Simulation summary

amorphous SiO₂ with a free OH density of 1.4 nm⁻², etch step (*O)2SiF2 + HCl(g) → (*O)SiClF2 + *OH (HCl breaking the Si-O back bond; once the site has reacted with 1 HF), at the Si atom initially bonded to two F (1.58, 1.58 Å) and two O (1.59, 1.60 Å), 1.60 Å bond cleaved, 1.45 nm² surface cell / transition-state theory on HSE06-D3(BJ)//r2SCAN+rVV10 with a CCSD(T) cluster correction (remark: r2SCAN+rVV10 missed its lab check on barriers; one patch of a glass that a learned potential made; one site of one small amorphous model; the surface is metastable, as it has a lower form) / common logarithm of the rate in s⁻¹ per empty site for crossing the barrier from the gas at 1 Torr and 25 °C -16.3 / common logarithm of the rate in s⁻¹ per empty site for crossing the barrier from the gas at 1 Torr and 250 °C -8.3 / common logarithm of the rate in s⁻¹ per empty site for crossing the barrier from the gas at 1 Torr and 600 °C -4.0 / log₁₀ of the surface reaction rate constant k (s⁻¹) from the adsorbed state at 25 °C -12.0 / log₁₀ of the surface reaction rate constant k (s⁻¹) from the adsorbed state at 250 °C -2.0 / log₁₀ of the surface reaction rate constant k (s⁻¹) from the adsorbed state at 600 °C 3.3
Si(100)-(2×1), with one F on each dimer atom, etch step F2(g) → F (on a further Si) + F (on its neighbour Ge and a further Si), with the surface's Ge-Si parted (the first reaction of F2 near the Si-Ge dimer bond of (*Ge)2(*GeF)SiF; Ge in place of three of the site's Si neighbours), 1.18 nm² cell / transition-state theory on RPBE//r2SCAN+rVV10 (remark: r2SCAN+rVV10 missed its lab check on barriers; another bond may react more easily) / log10 of the pseudo-first-order rate constant in s⁻¹ per free site, from the gas at 1 Torr and 25 °C -3.2 / log10 of the pseudo-first-order rate constant in s⁻¹ per free site, from the gas at 1 Torr and 250 °C -0.4 / log10 of the pseudo-first-order rate constant in s⁻¹ per free site, from the gas at 1 Torr and 600 °C 1.2